Calculated properties

## MoO₂Br₂ [Cc], isolated sheet, 1 layer thick
HSE06@PBE results
electron affinity: 5.3 eV

## In₄TeSSe₂ [Cm]
r²SCAN+D3(BJ) results
mean electron mass: 0.11 m_e

## SnGe5Si2 [P3m1], Sb substituting for Sn, 1 in 4
GFN1-xTB (tight binding) results
density of states within about 0.4 eV of the Fermi level: 0.137 states/eV per atom

## HfCoNiSi2 [I-4m2]
DFT-PBE results
density of states within about 0.2 eV of the Fermi level: 0.540 states/eV per atom
spin polarisation near the Fermi level: 9.26 %
largest spin moment on one atom: 0.527 μB

## BiGaO₃ [R3c], neutral O monovacancy, vs. pure elements, 30 atoms/cell
DFT-PBE results
defect formation energy: 3.7 eV

## GeHf3O8 [C2], neutral O vacancy (site 4 of 4), 24-atom cell
DFT-PBEsol results
calculated widest gap near the Fermi level: 4.003 eV
calculated gap between filled and empty levels: 4.003 eV

## VSSe [P3m1], isolated sheet, 3 ML
DFT-PBEsol results
density of states within about 0.2 eV of the Fermi level: 0.794 states/eV per atom

## Ti₂CN [R3̄m], N-site O, O doping level: 25%
DFT-PBE results
lattice constant a: 3.033 Å
lattice constant c: 14.95 Å
mean distance from the doped site to its 6 nearest neighbours: 2.201 Å
change in volume per atom: 0.473 %

## SnPb₂SiGe₄ [Amm2], neutral antisite Sn on the Pb sublattice, 32-atom host supercell
DFT (r2SCAN) results
density of states within about 0.4 eV of the Fermi level: 0.120 states/eV per atom

## HfTi₅N₆ [C2/m], (100) surface plane, 12.9 Å thick film
DFT (r2SCAN) results
density of states within about 0.2 eV of the Fermi level: 0.432 states/eV per atom

## HfSSe [P3m1], S-site Te (site 3 of 3), substitution level 1/12
r²SCAN+rVV10 results
remark: doubtful: it includes the strain energy of another functional's geometry
substitution energy: 1.5 eV

## zinc-blende InAs [F4̄3m], neutral antisite In on the As sublattice, indium-rich, 32 atoms/cell
DFT-PBEsol results
defect formation energy: 1.8 eV

## Pt₃SSe₅ [P3m1], neutral Se monovacancy (site 1 of 5), vs. pure elements, 36 atoms/cell
PBE+D3(BJ) results
defect formation energy: 2.0 eV

## MgSnAs₂ [R3m], (112̄0) surface plane, 4.3 Å thick film
vdW-DF-cx results
electron affinity: 4.2 eV

## Y2GaInN4 [R-3m], (11-20) surface, 6.7 Å film
DFT (r2SCAN) results
surface energy: 1.6 J/m2

## Ge₃Sn₅ [Cm]
DFT-PBEsol results
energy of formation: 0.0 eV/atom

## HfSnS4 [C2/m]
PW91 results
density of states within about 0.4 eV of the Fermi level: 0.105 states/eV per atom

## ThAl₂ [Fd3̄m], Al-site Ni, substitution level 1/16
DFT (r2SCAN) results
density of states within about 0.4 eV of the Fermi level: 0.772 states/eV per atom

## TaSiAs [P4/nmm], neutral As vacancy, under +1% of biaxial strain in the (001) plane, 24-atom cell
DFT-PBEsol results
density of states within about 0.4 eV of the Fermi level: 0.301 states/eV per atom

## Sc₂TaNbO₈ [P2], neutral O monovacancy (site 3 of 4), vs. pure elements, 24 atoms/cell
r²SCAN+D3(BJ) results
remark: doubtful: it includes the strain energy of another functional's geometry
defect formation energy: 7.2 eV

## Na2Li2Se3S [P3m1]
PBE+D3(BJ) results
remark: doubtful: it includes the strain energy of another functional's geometry
energy of mixing from NaLiS2 and NaLiSe2 in the P3m1 structure: 17.72 meV/atom

## LaTaO4 [Cmc21], (010) surface, 22.5 Å film
SevenNet-0 (machine-learned potential) results
surface energy: 0.7 J/m2

## Ir₂Cu [I4/mcm], (101) surface plane, 7.1 Å thick film
RPBE results
work function: 4.5 eV

## GeSe₂ [Pa3̄], (110) surface plane, 4.8 Å thick film
DFT-PBEsol results
ionization energy: 5.0 eV